r2SCAN predicts that KGd(CO3)2 [C2/c] has a number of electrons in occupied 2p states per C atom of 1.4, an occupied C 2p band center relative to the valence band maximum of -5.91 eV, a number of electrons in occupied 2p states per O atom of 4.7 and an occupied O 2p band center relative to the valence band maximum of -3.07 eV.
r2SCAN+rVV10 predicts that Ag2Pt(NH3)4(C2O4)2 [P21/c] has a number of electrons in occupied 2p states per O atom of 4.6, an occupied O 2p band center relative to the valence band maximum of -5.30 eV, a number of electrons in occupied 2p states per N atom of 4.3, an occupied N 2p band center relative to the valence band maximum of -6.59 eV, a number of electrons in occupied 1s states per H atom of 0.4 and an occupied H 1s band center relative to the valence band maximum of -8.01 eV.
r2SCAN gives Mg7Zn2Al2 [C2/m] a number of electrons in occupied 3d states per Zn atom of 10, a band center ε_3d − E_F of occupied Zn states of -7.79 eV, a number of electrons in occupied 3p states per Al atom of 3.3 and a band center ε_3p − E_F of occupied Al states of -3.11 eV.
r2SCAN predicts that PdCuZnIn [F-43m] has a number of electrons in occupied 4d states per Pd atom of 9.5, a band center ε_4d − E_F of occupied Pd states of -3.48 eV, a number of electrons in occupied 3d states per Cu atom of 9.8, a band center ε_3d − E_F of occupied Cu states of -3.33 eV, a number of electrons in occupied 3d states per Zn atom of 10 and a band center ε_3d − E_F of occupied Zn states of -7.69 eV.
r2SCAN predicts that PbIr4S8 [C2] has a number of electrons in occupied 6s states per Pb atom of 1.9, an occupied Pb 6s band center relative to the valence band maximum of -8.03 eV, a number of electrons in occupied 6p states per Pb atom of 1.6, a number of electrons in occupied 5d states per Ir atom of 7.5, an occupied Ir 5d band center relative to the valence band maximum of -3.17 eV and a number of electrons in occupied 3p states per S atom of 4.4.
r2SCAN predicts that ScTi2Co9 [R-3m] has a number of electrons in occupied 3d states per Sc atom of 1.9, a band center ε_3d − E_F of occupied Sc states of -2.46 eV, a number of electrons in occupied 3d states per Ti atom of 2.9, a band center ε_3d − E_F of occupied Ti states of -2.24 eV, a number of electrons in occupied 3d states per Co atom of 7.8 and a band center ε_3d − E_F of occupied Co states of -2.86 eV.
r2SCAN predicts that ThIr2Zn2 [P4/mmm] has a number of electrons in occupied 3d states per Zn atom of 10 and a band center ε_3d − E_F of occupied Zn states of -7.51 eV.
r2SCAN gives ScMoFe4 [F-43m] a number of electrons in occupied 3d states per Sc atom of 1.9, a band center ε_3d − E_F of occupied Sc states of -2.12 eV, a number of electrons in occupied 4d states per Mo atom of 5.4, a band center ε_4d − E_F of occupied Mo states of -2.31 eV, a number of electrons in occupied 3d states per Fe atom of 6.7 and a band center ε_3d − E_F of occupied Fe states of -2.60 eV.
r2SCAN gives MnPd4In [C2/m] a number of electrons in occupied 3d states per Mn atom of 5.4, a band center ε_3d − E_F of occupied Mn states of -3.19 eV, a number of electrons in occupied 4d states per Pd atom of 9.4, a band center ε_4d − E_F of occupied Pd states of -2.72 eV, a number of electrons in occupied 5s states per In atom of 1.1 and a band center ε_5s − E_F of occupied In states of -6.46 eV.
r2SCAN gives Bi3(TeO6)(BO3) [P63] a number of electrons in occupied 6s states per Bi atom of 1.8, an occupied Bi 6s band center relative to the valence band maximum of -7.97 eV, a number of electrons in occupied 6p states per Bi atom of 1.3, an occupied Bi 6p band center relative to the valence band maximum of -3.79 eV, a number of electrons in occupied 2p states per B atom of 1.0 and an occupied B 2p band center relative to the valence band maximum of -4.73 eV.
r2SCAN predicts that K2(N3)Br [P4/mbm] has a number of electrons in occupied 3p states per K atom of 6.0, an occupied K 3p band center relative to the valence band maximum of -12.70 eV, a number of electrons in occupied 2p states per N atom of 3.3, an occupied N 2p band center relative to the valence band maximum of -4.17 eV, a number of electrons in occupied 4p states per Br atom of 5.8 and an occupied Br 4p band center relative to the valence band maximum of -1.55 eV.
r2SCAN predicts that Ba2InGa3 [Cm] has a number of electrons in occupied 4s states per Ga atom of 1.3, a band center ε_4s − E_F of occupied Ga states of -6.21 eV, a number of electrons in occupied 4p states per Ga atom of 2.5 and a band center ε_4p − E_F of occupied Ga states of -2.45 eV.
r2SCAN gives CaPaV2O8 [I-4m2] a number of electrons in occupied 6d states per Pa atom of 1.5, a band center ε_6d − E_F of occupied Pa states of -6.21 eV, a number of electrons in occupied 5f states per Pa atom of 1.5, a band center ε_5f − E_F of occupied Pa states of -4.27 eV, a number of electrons in occupied 3d states per V atom of 3.0 and a band center ε_3d − E_F of occupied V states of -5.87 eV.
r2SCAN predicts that CeHg4Pb [P6/mmm] has a number of electrons in occupied 5d states per Ce atom of 2.6, a band center ε_5d − E_F of occupied Ce states of -2.68 eV, a number of electrons in occupied 4f states per Ce atom of 1.3, a band center ε_4f − E_F of occupied Ce states of -0.35 eV, a number of electrons in occupied 5d states per Hg atom of 9.9 and a band center ε_5d − E_F of occupied Hg states of -7.66 eV.
r2SCAN predicts that PrMg2 [Fd-3m] has a number of electrons in occupied 5d states per Pr atom of 2.8 and a band center ε_5d − E_F of occupied Pr states of -1.12 eV.
r2SCAN+rVV10 gives Ca5AgCl12 [C2/m] a number of electrons in occupied 4d states per Ag atom of 9.5, an occupied Ag 4d band center relative to the valence band maximum of -2.93 eV, a number of electrons in occupied 3p states per Cl atom of 5.7 and an occupied Cl 3p band center relative to the valence band maximum of -1.86 eV.